Calculated properties

Formula & Symmetry & Method & Remark & Bulk modulus K [GPa] \\
\hline
Ga$_{2}$Al$_{5}$N$_{7}$ & #160 & PET-OMat-S+D3(BJ) (machine-learned potential) & - & 192 \\
Co$_{4}$GaAlSn$_{2}$ & #47 & PBEsol & - & 172 \\
BaSrGaGe & #38 & PBEsol & - & 31 \\
BVO$_{4}$ & #141 & PET-OMAD-S (machine-learned potential) & - & 271 \\
LaZnCu$_{4}$ & #216 & HSE06 & - & 86 \\
Mg$_{2}$TaN$_{3}$ & #15 & PBEsol & - & 154 \\
AgZn$_{2}$AlSe$_{2}$S$_{2}$ & #42 & PBEsol & - & 70 \\
Ca$_{2}$MgB$_{2}$O$_{6}$ & #12 & PET-OMat-S (machine-learned potential) & doubtful: the cell is unstable against strain in DFT & 108 \\
HfGe$_{3}$O$_{8}$ & #65 & PBEsol & - & 223 \\
Zr3Ti3Ge2Si & P-62m & PET-OMat-S (machine-learned potential) & - & 126 \\
La3Y2LuSb3Bi3 & Cm & PET-OMAD-S (machine-learned potential) & - & 50 \\
Mg$_{2}$CuInS$_{4}$ & #121 & LDA & - & 71 \\